Relaxed structures from a DFT study of F on N's site at the threading screw (c-type) dislocation in GaN (P63mc)

They can include metastable forms and reference structures, such as a clean host or a free molecule. Learned potentials proposed many of the starting structures, and made any amorphous part.

The defect in the dipole's cell (FGa336N335, charge -2), relaxed in r2SCAN:
672
Lattice="17.5781 -19.2567 2.5678 20.6375 19.2567 -2.5087 0 0 10.3674" pbc="T T T"
N 16.971 10.51 -1.358
N 15.388 13.267 -1.438
N 23.317 10.562 -1.29
N 24.898 13.339 -1.284
N 20.153 10.528 -1.248
N 18.575 13.267 -1.22
N 21.733 13.314 -1.169
N 20.132 16.067 -0.979
N 23.298 16.094 -0.999
Ga 13.748 8.684 -0.932
Ga 26.511 8.752 -0.844
Ga 15.348 11.432 -0.83
Ga 15.344 5.938 -0.662
Ga 16.942 8.686 -0.692
Ga 24.921 11.487 -0.714
Ga 24.922 5.992 -0.628
Ga 20.141 8.7 -0.593
Ga 23.329 8.727 -0.643
Ga 18.547 11.428 -0.634
Ga 21.733 11.463 -0.596
Ga 16.957 14.156 -0.614
Ga 18.544 5.952 -0.503
Ga 21.737 5.968 -0.49
Ga 20.132 14.201 -0.483
Ga 23.321 14.225 -0.512
N 4.246 3.239 -0.255
Ga 16.957 3.206 -0.322
Ga 20.149 3.217 -0.263
Ga 23.329 3.237 -0.31
Ga 18.516 16.945 -0.298
Ga 21.702 16.964 -0.245
Ga 12.2 0.461 0.024
Ga 15.392 0.465 -0.002
Ga 18.581 0.466 0.012
Ga 21.761 0.478 0.023
Ga 24.923 0.508 -0.002
N 32.934 3.374 0.04
N 7.49 3.227 0.057
N 9.262 0.391 0.236
Ga 2.624 2.288 0.223
Ga 17.017 -2.284 0.331
Ga 23.398 -2.264 0.376
Ga 31.386 2.204 0.405
Ga 5.82 2.285 0.351
Ga 34.453 2.292 0.375
Ga 13.831 -2.281 0.491
N 9.046 5.94 0.497
N 31.214 6.015 0.54
Ga 26.586 -2.232 0.581
N 10.614 8.688 0.681
Ga 24.989 -5.016 0.763
N 8.95 -3.135 0.788
N 10.735 3.207 0.806
N 29.647 8.762 0.783
N 7.432 -5.909 0.937
Ga 12.248 -5.016 0.924
Ga 10.637 -2.239 0.948
Ga 9.044 2.383 0.872
N 29.652 3.254 0.852
Ga 7.385 5.027 0.869
Ga 32.88 5.098 0.878
N 12.217 5.931 0.965
N 28.05 6.003 1.015
N 13.789 8.676 1.023
Ga 28.155 -5.013 1.146
N 31.383 -3.204 1.055
Ga 8.979 7.771 1.14
N 26.472 8.755 1.108
N 15.393 11.407 1.123
Ga 10.651 -7.758 1.167
N 24.894 11.507 1.239
N 5.816 -3.156 1.32
N 15.37 5.905 1.295
N 24.903 5.96 1.327
N 16.965 8.664 1.261
N 23.311 8.72 1.31
N 18.567 11.421 1.317
N 17.009 14.144 1.334
Ga 29.739 -7.805 1.415
Ga 9.065 -4.975 1.379
N 34.569 -3.254 1.447
N 13.8 3.128 1.438
N 26.536 3.178 1.424
Ga 10.577 5.017 1.386
N 20.143 8.684 1.36
N 21.729 11.47 1.357
N 23.313 14.253 1.442
Ga 7.476 -7.756 1.525
Ga 29.741 -2.225 1.459
Ga 29.706 5.047 1.451
N 18.553 5.918 1.451
N 21.733 5.937 1.464
Ga 12.159 7.776 1.524
N 20.151 14.217 1.47
Ga 31.332 -5.054 1.621
N 16.975 3.156 1.635
N 23.345 3.18 1.644
Ga 28.104 7.829 1.607
Ga 13.755 10.52 1.62
N 32.986 -0.532 1.666
N 7.163 -0.367 1.667
N 28.233 0.391 1.693
N 20.16 3.17 1.692
Ga 26.518 10.582 1.745
N 18.574 16.967 1.657
N 21.726 16.996 1.708
Ga 5.876 -5.023 1.795
N 1.027 -0.411 1.832
N 4.164 -0.388 1.801
Ga 15.345 7.769 1.829
Ga 15.374 13.232 1.794
Ga 7.397 -2.248 1.895
N 36.08 -0.422 1.86
Ga 13.749 5.019 1.865
Ga 26.542 5.06 1.891
Ga 24.932 7.812 1.887
Ga 16.953 10.507 1.873
Ga 23.336 10.557 1.941
Ga 24.929 13.325 1.945
N 29.499 -0.315 1.973
N 12.254 0.287 1.98
N 15.419 0.391 1.954
N 18.598 0.413 1.968
N 21.787 0.421 1.98
N 24.99 0.415 1.958
Ga 28.259 2.348 1.971
Ga 18.547 7.776 1.997
Ga 21.744 7.792 2.018
Ga 20.151 10.523 1.984
Ga 18.567 13.243 2.014
Ga 32.938 -2.367 2.077
Ga 12.229 2.216 2.055
Ga 16.952 5.032 2.099
Ga 23.348 5.054 2.117
Ga 21.74 13.294 2.061
N 18.613 -16.021 2.241
Ga 4.247 -2.276 2.185
Ga 31.342 0.702 2.201
N 2.611 2.352 2.18
Ga 20.152 5.042 2.176
Ga 20.139 16.029 2.249
Ga 23.325 16.057 2.228
N 15.414 -16.025 2.294
N 17.024 -2.336 2.285
N 20.217 -2.327 2.264
N 23.42 -2.324 2.335
Ga 8.805 0.345 2.312
Ga 15.384 2.283 2.321
Ga 24.982 2.318 2.312
N 34.387 2.334 2.329
N 5.798 2.381 2.301
N 13.844 -2.358 2.443
Ga 18.573 2.295 2.405
Ga 21.77 2.305 2.412
N 16.995 -13.286 2.503
N 20.205 -13.286 2.508
N 18.62 -5.068 2.489
N 21.816 -5.065 2.529
N 18.605 -10.547 2.608
N 17.016 -7.803 2.637
N 20.213 -7.807 2.616
N 15.425 -5.073 2.595
N 26.656 -2.341 2.559
Ga 34.438 0.41 2.605
Ga 37.642 0.448 2.635
Ga 2.593 0.462 2.578
Ga 5.712 0.475 2.584
N 23.418 -13.295 2.687
N 13.806 -13.233 2.655
N 15.41 -10.529 2.693
N 21.81 -10.549 2.68
N 23.412 -7.805 2.746
N 25.012 -5.055 2.719
Ga 17.015 -0.454 2.706
Ga 20.2 -0.446 2.708
Ga 23.397 -0.43 2.732
Ga 26.611 -0.417 2.732
Ga 17.01 -16.973 2.785
N 13.816 -7.801 2.812
Ga 13.851 -0.458 2.759
N 8.96 2.271 2.829
N 7.414 5.056 2.823
N 32.813 5.174 2.818
N 25.01 -10.561 2.907
N 12.197 -10.51 2.94
N 12.237 -5.08 2.876
N 10.684 -2.416 2.908
N 26.597 -7.816 3.016
Ga 18.627 -3.199 2.982
Ga 21.817 -3.189 3.011
Ga 4.189 3.21 2.971
Ga 15.397 -14.224 3.121
Ga 18.593 -14.223 3.055
Ga 21.782 -14.223 3.143
N 10.609 -7.752 3.124
N 28.196 -5.09 3.104
Ga 15.452 -3.206 3.076
Ga 10.718 -0.531 3.112
N 9.025 7.757 3.098
Ga 17.007 -11.473 3.241
Ga 20.194 -11.469 3.238
Ga 17.034 -5.956 3.211
Ga 20.215 -5.952 3.181
Ga 25.019 -3.164 3.166
Ga 32.792 3.295 3.212
Ga 18.613 -8.714 3.259
Ga 21.796 -8.709 3.318
Ga 23.398 -5.943 3.299
N 9.013 -4.979 3.34
N 31.021 2.544 3.33
Ga 7.369 3.176 3.27
N 10.622 4.964 3.348
Ga 23.377 -11.473 3.397
Ga 13.83 -11.444 3.405
Ga 15.434 -8.709 3.354
N 29.782 -7.825 3.372
Ga 13.858 -5.966 3.399
Ga 12.307 -3.233 3.376
N 29.918 -2.534 3.393
N 29.555 5.143 3.407
Ga 24.972 -8.719 3.525
N 7.429 -7.736 3.481
N 12.2 7.739 3.482
Ga 12.239 -8.69 3.595
Ga 26.559 -5.963 3.578
N 31.42 -5.131 3.57
N 28.04 7.861 3.559
N 13.79 10.508 3.576
Ga 10.642 -11.442 3.732
Ga 10.657 -5.922 3.747
Ga 28.197 -3.245 3.654
Ga 8.972 5.919 3.721
N 26.478 10.597 3.699
N 15.385 13.272 3.747
Ga 28.147 -8.725 3.847
N 5.846 -4.971 3.752
N 13.793 4.977 3.822
N 26.447 5.06 3.845
Ga 31.245 5.984 3.772
N 15.376 7.749 3.785
N 24.889 7.814 3.84
N 16.97 10.513 3.826
Ga 9.06 -8.676 3.936
N 7.432 -2.165 3.854
Ga 29.826 -0.679 3.932
N 27.957 2.286 3.911
N 18.555 7.765 3.95
Ga 10.569 8.69 3.909
N 20.149 10.532 3.936
N 23.314 10.564 3.894
N 24.896 13.342 3.9
Ga 29.751 -5.983 3.985
Ga 9.081 -3.157 3.993
N 33.06 -2.424 4.003
N 12.239 2.175 3.999
Ga 10.559 3.132 3.998
N 21.727 7.785 3.97
Ga 29.691 8.749 4.012
N 18.567 13.278 3.966
N 21.73 13.316 4.015
N 4.26 -2.23 4.14
N 31.545 0.089 4.065
N 16.966 5.002 4.053
N 20.139 5.018 4.128
N 23.302 5.035 4.07
Ga 7.478 -5.919 4.165
Ga 29.547 3.367 4.233
Ga 12.15 5.923 4.192
N 20.126 16.072 4.205
N 23.296 16.096 4.185
Ga 31.399 -3.326 4.307
N 15.383 2.243 4.274
N 24.867 2.277 4.261
Ga 28.067 6.043 4.255
Ga 13.748 8.686 4.251
Ga 26.503 8.762 4.34
N 18.56 2.259 4.358
N 21.728 2.269 4.364
Ga 15.347 11.436 4.353
Ga 5.896 -3.17 4.545
N 2.652 0.501 4.53
N 5.851 0.536 4.516
Ga 15.343 5.939 4.522
Ga 16.941 8.688 4.491
Ga 23.326 8.729 4.54
Ga 18.543 11.435 4.549
Ga 24.918 11.491 4.469
N 34.54 0.455 4.561
N 37.694 0.484 4.589
Ga 26.492 3.257 4.649
Ga 24.914 5.993 4.557
Ga 20.138 8.702 4.591
Ga 21.731 11.466 4.588
Ga 16.947 14.175 4.564
N 16.988 -16.918 4.742
Ga 34.578 -3.313 4.687
N 13.781 -0.506 4.715
N 16.985 -0.491 4.661
N 20.171 -0.484 4.663
N 23.337 -0.48 4.685
N 26.452 -0.479 4.692
Ga 13.742 3.194 4.66
Ga 18.542 5.953 4.68
Ga 21.734 5.969 4.694
Ga 20.129 14.205 4.701
Ga 23.318 14.227 4.672
N 18.607 -3.225 4.938
Ga 32.983 -0.65 4.936
Ga 7.504 -0.402 4.906
Ga 28.1 0.52 4.905
N 4.25 3.24 4.928
Ga 16.956 3.206 4.861
Ga 20.148 3.217 4.919
Ga 23.328 3.235 4.87
Ga 18.511 16.951 4.891
Ga 21.698 16.965 4.939
N 18.591 -14.175 5.01
N 15.399 -3.227 5.032
N 21.813 -3.224 4.968
Ga 4.256 -0.448 5.035
N 15.379 -14.182 5.081
N 21.792 -14.168 5.097
N 20.216 -5.965 5.136
N 25.026 -3.22 5.128
Ga 1.059 -0.466 5.062
Ga 36.099 -0.492 5.093
N 10.465 -0.401 5.092
Ga 31.489 1.838 5.092
N 32.975 3.265 5.135
N 16.999 -11.443 5.195
N 20.203 -11.44 5.192
N 18.609 -8.704 5.213
N 17.011 -5.961 5.166
Ga 12.2 0.461 5.208
Ga 15.391 0.465 5.181
Ga 18.58 0.466 5.196
Ga 21.76 0.478 5.206
Ga 24.924 0.511 5.178
N 7.492 3.227 5.241
N 15.407 -8.692 5.308
N 21.814 -8.708 5.272
N 23.423 -5.967 5.256
N 12.172 -3.196 5.34
N 23.404 -11.454 5.351
N 13.802 -11.416 5.361
N 13.801 -5.951 5.355
N 9.262 0.39 5.421
Ga 2.63 2.286 5.407
Ga 15.367 -16.077 5.521
Ga 18.579 -16.055 5.469
N 25.012 -8.727 5.482
N 26.617 -5.973 5.537
Ga 17.017 -2.283 5.514
Ga 20.207 -2.279 5.491
Ga 5.822 2.285 5.535
Ga 34.495 2.26 5.534
N 12.199 -8.679 5.551
N 28.244 -3.193 5.616
Ga 23.398 -2.263 5.557
Ga 16.986 -13.312 5.731
Ga 20.178 -13.301 5.736
N 10.592 -11.416 5.688
N 10.593 -5.916 5.706
Ga 18.618 -5.033 5.719
Ga 13.832 -2.28 5.675
N 9.046 5.94 5.681
N 31.212 5.982 5.725
Ga 18.598 -10.55 5.838
N 28.194 -8.743 5.805
Ga 20.204 -7.79 5.846
Ga 15.432 -5.034 5.825
Ga 21.805 -5.029 5.757
Ga 26.581 -2.227 5.761
Ga 13.812 -13.284 5.907
Ga 23.366 -13.307 5.913
Ga 15.419 -10.54 5.928
Ga 21.786 -10.547 5.909
N 9.015 -8.666 5.892
Ga 17.021 -7.788 5.869
N 29.792 -5.977 5.944
Ga 24.989 -5.016 5.946
N 10.614 8.688 5.865
Ga 13.835 -7.783 6.043
Ga 23.391 -7.788 5.974
N 8.949 -3.133 5.972
N 10.735 3.207 5.99
Ga 32.846 4.974 6.038
N 29.651 8.756 5.968
Ga 24.973 -10.56 6.135
N 7.43 -5.906 6.121
Ga 12.248 -5.014 6.108
Ga 10.637 -2.238 6.132
Ga 9.045 2.383 6.056
N 29.489 3.296 6.149
Ga 7.385 5.027 6.053
N 12.217 5.932 6.149
Ga 12.232 -10.529 6.167
Ga 26.566 -7.792 6.243
N 31.385 -3.197 6.242
N 28.02 6.038 6.204
N 13.789 8.676 6.206
Ga 28.155 -5.014 6.325
Ga 8.979 7.771 6.324
N 26.462 8.769 6.293
N 15.391 11.412 6.306
Ga 10.651 -7.755 6.351
N 16.963 8.666 6.445
N 24.891 11.513 6.423
N 5.815 -3.155 6.504
N 15.369 5.906 6.478
N 24.886 5.97 6.511
N 20.139 8.688 6.543
N 23.306 8.725 6.493
N 18.564 11.425 6.5
N 21.725 11.474 6.541
N 17.003 14.15 6.513
Ga 29.74 -7.802 6.598
Ga 9.065 -4.973 6.563
N 34.551 -3.223 6.638
Ga 29.743 -2.224 6.605
N 13.799 3.128 6.621
N 26.442 3.192 6.603
Ga 10.577 5.017 6.57
Ga 29.667 5.072 6.645
N 18.549 5.92 6.635
N 21.725 5.941 6.648
N 23.31 14.257 6.626
Ga 7.473 -7.752 6.709
Ga 12.159 7.776 6.708
N 20.146 14.224 6.655
Ga 31.332 -5.046 6.806
N 16.971 3.156 6.819
N 23.316 3.183 6.827
Ga 28.094 7.849 6.794
Ga 13.755 10.52 6.804
N 18.564 16.981 6.847
N 7.162 -0.366 6.851
N 32.854 -0.434 6.904
N 28.189 0.385 6.88
N 20.149 3.172 6.875
Ga 26.514 10.59 6.931
N 21.721 17.001 6.892
Ga 5.874 -5.021 6.979
N 1.021 -0.41 7.017
N 4.162 -0.387 6.985
Ga 13.748 5.019 7.048
Ga 15.345 7.769 7.013
Ga 15.37 13.235 6.978
Ga 7.396 -2.247 7.079
N 36.062 -0.42 7.052
N 15.418 0.391 7.137
N 24.973 0.417 7.144
Ga 28.128 2.356 7.12
Ga 26.523 5.07 7.067
Ga 24.926 7.82 7.07
Ga 16.952 10.509 7.057
Ga 23.333 10.561 7.124
Ga 24.926 13.329 7.129
Ga 32.919 -2.305 7.235
N 29.495 -0.276 7.159
N 12.254 0.286 7.164
N 18.594 0.413 7.152
N 21.779 0.421 7.164
Ga 31.152 0.943 7.191
Ga 12.228 2.215 7.239
Ga 18.545 7.778 7.18
Ga 21.741 7.795 7.201
Ga 20.149 10.526 7.168
Ga 18.564 13.245 7.196
Ga 21.737 13.298 7.245
Ga 16.95 5.032 7.283
Ga 23.338 5.057 7.3
N 18.623 -16.023 7.424
Ga 4.245 -2.275 7.369
N 20.214 -2.329 7.448
N 2.611 2.352 7.364
Ga 20.147 5.043 7.359
Ga 20.134 16.036 7.434
Ga 23.321 16.061 7.413
N 15.444 -16.031 7.473
N 17.023 -2.337 7.469
N 23.415 -2.327 7.517
Ga 8.805 0.345 7.496
Ga 15.382 2.283 7.504
Ga 24.936 2.321 7.504
N 34.389 2.349 7.509
N 5.799 2.381 7.485
N 13.843 -2.359 7.627
Ga 18.567 2.294 7.589
Ga 21.753 2.305 7.596
N 16.992 -13.289 7.686
N 20.205 -13.286 7.691
N 18.618 -5.07 7.673
N 21.814 -5.066 7.712
N 26.644 -2.346 7.744
Ga 34.402 0.43 7.747
N 18.603 -10.549 7.792
N 17.013 -7.808 7.822
N 20.211 -7.809 7.8
N 15.424 -5.075 7.779
Ga 37.632 0.449 7.815
Ga 2.589 0.462 7.762
Ga 5.711 0.475 7.768
N 13.784 -13.273 7.858
N 23.418 -13.295 7.871
N 21.809 -10.55 7.864
N 15.401 -10.542 7.881
N 23.411 -7.807 7.929
N 25.01 -5.059 7.903
Ga 13.85 -0.459 7.943
Ga 17.013 -0.455 7.89
Ga 20.195 -0.448 7.892
Ga 23.386 -0.434 7.915
Ga 26.582 -0.422 7.915
Ga 17.026 -16.983 7.966
N 13.815 -7.805 7.996
N 8.96 2.271 8.013
N 7.414 5.056 8.007
N 32.796 5.083 7.997
N 25.009 -10.563 8.091
N 12.196 -10.519 8.123
N 12.238 -5.081 8.06
N 10.684 -2.416 8.092
Ga 18.592 -14.226 8.238
N 26.596 -7.82 8.199
Ga 18.625 -3.201 8.166
Ga 21.813 -3.191 8.195
Ga 4.189 3.21 8.155
Ga 15.396 -14.238 8.306
Ga 21.782 -14.223 8.327
N 10.611 -7.754 8.308
N 28.193 -5.105 8.281
Ga 15.451 -3.208 8.26
Ga 10.717 -0.531 8.296
N 9.025 7.757 8.282
Ga 17.004 -11.477 8.425
Ga 20.193 -11.47 8.422
Ga 18.611 -8.716 8.443
Ga 17.032 -5.96 8.395
Ga 20.213 -5.954 8.365
Ga 25.01 -3.169 8.351
Ga 15.429 -8.718 8.538
Ga 21.795 -8.711 8.502
Ga 23.395 -5.945 8.483
N 9.013 -4.979 8.524
N 29.895 -2.536 8.548
Ga 7.369 3.176 8.454
Ga 32.784 3.206 8.459
N 10.622 4.964 8.532
Ga 13.817 -11.471 8.588
Ga 23.376 -11.474 8.581
N 29.783 -7.824 8.555
Ga 13.857 -5.969 8.582
Ga 12.307 -3.234 8.56
N 29.592 5.104 8.599
Ga 24.97 -8.722 8.709
N 7.431 -7.736 8.666
N 31.127 2.225 8.709
N 12.2 7.738 8.666
N 28.052 7.842 8.748
Ga 12.238 -8.698 8.778
Ga 26.554 -5.97 8.763
N 31.417 -5.115 8.757
Ga 28.176 -3.273 8.83
N 13.79 10.506 8.76
Ga 10.646 -11.465 8.908
Ga 10.658 -5.924 8.93
N 5.846 -4.97 8.936
Ga 8.972 5.918 8.905
N 26.483 10.589 8.884
Ga 28.148 -8.726 9.031
N 7.432 -2.165 9.038
N 13.793 4.977 9.006
N 26.456 5.059 9.026
Ga 31.266 5.97 8.954
N 15.376 7.747 8.969
N 24.893 7.812 9.024
Ga 9.063 -8.68 9.119
Ga 29.638 -0.732 9.052
N 27.94 2.285 9.08
N 18.556 7.764 9.133
Ga 10.569 8.689 9.092
Ga 29.751 -5.985 9.171
Ga 9.081 -3.158 9.176
N 33.059 -2.396 9.176
N 12.24 2.174 9.183
Ga 10.56 3.132 9.182
N 16.967 5.002 9.237
N 21.73 7.784 9.154
Ga 29.698 8.74 9.195
Ga 7.478 -5.918 9.349
N 4.258 -2.229 9.324
Ga 29.574 3.286 9.268
N 20.142 5.018 9.312
N 23.307 5.035 9.254
Ga 12.15 5.922 9.376
Ga 28.088 6.016 9.437
Ga 31.39 -3.312 9.491
F 31.45 -0.292 9.468
N 15.384 2.242 9.458
N 18.561 2.259 9.543
N 21.73 2.269 9.55
N 24.872 2.28 9.457
Ga 5.895 -3.169 9.729
N 2.647 0.503 9.714
N 5.849 0.537 9.7
N 34.511 0.503 9.71
N 16.985 -0.491 9.845
N 20.171 -0.485 9.847
N 37.685 0.495 9.77
Ga 13.743 3.194 9.844
Ga 26.495 3.266 9.84
N 16.989 -16.918 9.926
Ga 34.576 -3.321 9.866
N 13.781 -0.506 9.899
N 23.339 -0.481 9.869
N 26.46 -0.474 9.875
N 18.607 -3.226 10.122
Ga 7.503 -0.402 10.089
Ga 28.072 0.571 10.115
N 18.591 -14.176 10.194
N 15.399 -3.228 10.216
N 21.813 -3.224 10.152
Ga 33.138 -0.713 10.169
Ga 1.052 -0.461 10.245
Ga 4.253 -0.447 10.218
N 15.382 -14.186 10.265
N 21.792 -14.168 10.281
N 17.01 -5.964 10.349
N 20.216 -5.965 10.32
N 25.026 -3.219 10.313
Ga 36.093 -0.467 10.271
N 10.465 -0.401 10.276
N 16.997 -11.445 10.379
N 20.202 -11.441 10.375
N 18.609 -8.705 10.397
N 23.423 -5.967 10.44
N 23.404 -11.455 10.535
N 13.792 -11.436 10.542
N 15.404 -8.7 10.492
N 21.813 -8.708 10.456
N 13.801 -5.953 10.539
N 12.172 -3.197 10.523
Ga 15.366 -16.078 10.703
Ga 18.578 -16.055 10.652
N 12.199 -8.685 10.735
N 25.011 -8.728 10.665
N 26.617 -5.974 10.721
Ga 20.207 -2.28 10.676
N 28.246 -3.201 10.789
Ga 16.985 -13.313 10.914
Ga 20.177 -13.301 10.92
N 10.598 -11.434 10.866
N 10.594 -5.919 10.889
Ga 18.617 -5.035 10.902
Ga 21.805 -5.029 10.941
Ga 18.596 -10.55 11.022
N 28.194 -8.744 10.988
Ga 20.204 -7.79 11.03
Ga 15.432 -5.035 11.009
Ga 13.795 -13.313 11.066
Ga 23.366 -13.307 11.097
Ga 15.412 -10.551 11.108
Ga 21.785 -10.547 11.093
N 9.018 -8.675 11.075
Ga 17.018 -7.792 11.052
N 29.79 -5.981 11.128
Ga 13.834 -7.786 11.226
Ga 23.391 -7.788 11.158
Ga 24.972 -10.561 11.319
Ga 12.232 -10.535 11.35
Ga 26.566 -7.793 11.427
